{"formula": "Cl atom elimination from InCl₂Br upon gas-phase electron capture to leave the InClBr⁻ anion", "xc": "ωB97M-V//ωB97X-D3(BJ)", "remark": "not checked against measurements", "thermochemical threshold at 0 K [eV]": 0.37}
{"formula": "gaseous Ru(N(CH3)2)Cl3", "xc": "ωB97M-V//ωB97X-D3(BJ)", "spin-state energy of the triplet with respect to the singlet [kJ mol⁻¹]": 31.5}